First-principles data

1. Bi4SiSe7 (No. 164), bismuth-site vacancy, 2d (1/3, 2/3, z) with z = 0.15: r²SCAN+rVV10 with HSE06 band edges (remark: further charges may be stable; By its imaginary polar vibration the perfect crystal would distort at 0 K, and these numbers are for the undistorted form) (+/0) level relative to the valence band maximum 0.29 eV
2. tetragonal lead titanate (No. 99), lead-on-titanium antisite defect: HSE (0/2-) level relative to the valence band maximum 1.66 eV, (0/2-) level's depth below the conduction band minimum 1.46 eV
3. RuAsP (Pmn21), As vacancy: HSE (0/-) level relative to the valence band maximum 0.57 eV, (0/-) level's depth below the conduction band minimum 0.43 eV
4. BaGa(BO3)F2 (No. 176), oxygen-on-fluorine antisite defect: r²SCAN with HSE06 band edges (2+/+) level relative to the valence band maximum 0.44 eV
5. B6P (R-3m), C on P's site: HSE (0/-) level relative to the valence band maximum 0.14 eV, (0/-) level's depth below the conduction band minimum 3.08 eV
6. zinc-blende cadmium telluride (No. 216), interstitial titanium atom: r²SCAN+rVV10 with HSE06 band edges (remark: further charges may be stable) (3+/2+) level relative to the valence band maximum 0.35 eV, (3+/2+) level's depth below the conduction band minimum 1.22 eV
7. BaZrN2 (No. 129), zirconium-on-barium antisite defect: r²SCAN with HSE06 band edges (remark: further charges may be stable) (+/0) level relative to the valence band maximum 2.06 eV
8. YF3 (yttrium fluoride) (No. 176), interstitial copper atom: r²SCAN with HSE06 band edges (remark: further charges may be stable) (3+/2+) level relative to the valence band maximum 1.18 eV
9. BaAg2SnSeS3 (No. 1), substitutional fluorine impurity at the selenium site: HSE (+/-) level relative to the valence band maximum 0.48 eV, (+/-) level's depth below the conduction band minimum 0.73 eV
10. ordered Mg0.5Zn0.5O (No. 166), substitutional gadolinium impurity at the zinc site: r²SCAN with HSE06 band edges (remark: 4f levels left out) (+/0) level relative to the valence band maximum 4.45 eV, (+/0) level's depth below the conduction band minimum 0.02 eV
11. LaAs2P3 (P21/m), Se on P's site, site 2e at 0.28 0.25 0.93: HSE (remark: further charges may be stable) (+/-) level relative to the valence band maximum 0.02 eV, (+/-) level's depth below the conduction band minimum 0.07 eV
12. wadsleyite (Mg2SiO4) (Imma), Cl on O's site, site 4e at 0 0.25 0.78: r²SCAN with HSE06 band edges (remark: further charges may be stable) (+/0) level relative to the valence band maximum 6.54 eV, (+/0) level's depth below the conduction band minimum 0.09 eV